First-principles data

Si0.5Ge0.5(100)-(2×1), with one H on each dimer atom, etch step (*GeH)(*Si)2SiH + HF(g) → (*Si)2SiHF + *GeH2 (HF breaking the Si-Ge dimer bond), at the Si that starts bonded to H at 1.49, Si at 2.35, Si at 2.36 and Ge at 2.46 Å, whose 2.46 Å bond breaks, 1.22 nm² cell
functional: transition-state theory on HSE06-D3(BJ)//r2SCAN+rVV10 with a ωB97M-V cluster correction
remark: r2SCAN+rVV10 missed its lab check on barriers; one random arrangement of the alloy
log10 of the rate constant in s⁻¹ for reaction from the adsorbed state at 25 °C: -13.2
log10 of the rate constant in s⁻¹ for reaction from the adsorbed state at 250 °C: -2.2

α-cristobalite SiO2(101) with 4.9 single silanols per nm², reaction O-Sb(OEt)2* + H2O → O-Sb(OH)(OEt)* + EtOH (co-reactant's ligand exchange; following O-H* + Sb(OEt)3 → O-Sb(OEt)2* + EtOH; the grafted Sb is bonded to one O of the surface), 1.63 nm² cell
functional: transition-state theory on RPBE//r2SCAN+rVV10
remark: r2SCAN+rVV10 missed its lab check on barriers
log10 of the rate constant in s⁻¹ from the adsorbed state at 300 °C: 6.0
log10 of the rate constant in s⁻¹ from the adsorbed state at 400 °C: 7.0

β-Si3N4(0001) surface with 6.0 NH2/nm² and 6.0 NH/nm², reaction N-Ti(NMe2)3* + NH3 + NH3 → N-Ti(NH2)(NMe2)2* + HNMe2 + NH3 (co-reactant's ligand exchange; following N-H* + Ti(NMe2)4 → N-Ti(NMe2)3* + HNMe2; the grafted Ti is bonded to one NH of the surface), 1.50 nm² supercell
functional: transition-state theory on HSE06-D3(BJ)//r2SCAN+rVV10 with a ωB97M-V cluster correction
remark: r2SCAN+rVV10 missed its lab check on barriers
log10 of the rate constant (s⁻¹) for reaction from the adsorbed state at 100 °C: -0.8
log10 of the rate constant (s⁻¹) for reaction from the adsorbed state at 200 °C: 1.7
log10 of the rate constant (s⁻¹) for reaction from the adsorbed state at 300 °C: 3.3
log10 of the rate constant (s⁻¹) for reaction from the adsorbed state at 400 °C: 4.5

monoclinic HfO2(-111) hydroxylated to 2.3 terminal OH/nm² and 2.3 bridging OH/nm², reaction O-H* + InCp → O-In* + CpH (first ligand exchange), 1.31 nm² supercell
functional: transition-state theory on r2SCAN+rVV10
remark: this method missed its lab check on barriers; other bonds change too
log10 of the rate constant (s⁻¹) for reaction from the adsorbed state at 300 °C: 7.9
log10 of the rate constant (s⁻¹) for reaction from the adsorbed state at 400 °C: 8.7

clean bixbyite-type In2O3(111), etch step *OH + *OH → *O + H2O(g) (H2O forming from OH and a neighbouring OH; once the site has reacted with 2 HF), 1.78 nm² surface cell
functional: transition-state theory on RPBE//r2SCAN+rVV10
remark: not checked against measurements; the initial surface may have a lower form; the products lie above the transition state
lg(k/s⁻¹) for surmounting the energy barrier at 25 °C: -9.1
lg(k/s⁻¹) for surmounting the energy barrier at 250 °C: 0.4
lg(k/s⁻¹) for surmounting the energy barrier at 600 °C: 5.4

Ge(111), with one H on each top Ge atom, reaction Ge-H* + AlMe3 → Ge-AlMe2* + CH4 (ligand exchange on a hydrogen-ended surface), 1.25 nm² cell
functional: transition-state theory on HSE06-D3(BJ)//r2SCAN+rVV10
remark: not checked against measurements
log10 of the rate constant in s⁻¹ from the adsorbed state at 300 °C: 4.1
log10 of the rate constant in s⁻¹ from the adsorbed state at 400 °C: 5.3

H-saturated Si(100)-2×1 (two H per dimer, one on each Si), reaction Si-H* + Cu(hfac)(vtms) → Si-Cu(vtms)* + Hhfac (ligand exchange on a hydrogen-ended surface; vtms = vinyltrimethylsilane), 1.18 nm² supercell
functional: transition-state theory on rev-vdW-DF2//r2SCAN+rVV10
remark: not checked against measurements; crowded by its periodic images; the products lie above the transition state
log10 of the rate constant (s⁻¹) for reaction from the adsorbed state at 100 °C: 1.7
log10 of the rate constant (s⁻¹) for reaction from the adsorbed state at 200 °C: 4.2
log10 of the rate constant (s⁻¹) for reaction from the adsorbed state at 300 °C: 5.8
log10 of the rate constant (s⁻¹) for reaction from the adsorbed state at 400 °C: 6.9

clean (0001) surface of Co, reaction Ti(NMe2)3* → Ti(NMe2)2* + NMe2* (further dissociation; following Ti(NMe2)4 → Ti(NMe2)3* + NMe2*; the grafted Ti is bonded to three Co of the surface), 0.84 nm² surface cell
functional: transition-state theory on r2SCAN+rVV10
remark: not checked against measurements
decadic logarithm of the kinetic constant for passing over the barrier, k in s⁻¹, at 100 °C: -4.4
decadic logarithm of the kinetic constant for passing over the barrier, k in s⁻¹, at 200 °C: -0.9
decadic logarithm of the kinetic constant for passing over the barrier, k in s⁻¹, at 300 °C: 1.4
decadic logarithm of the kinetic constant for passing over the barrier, k in s⁻¹, at 400 °C: 3.0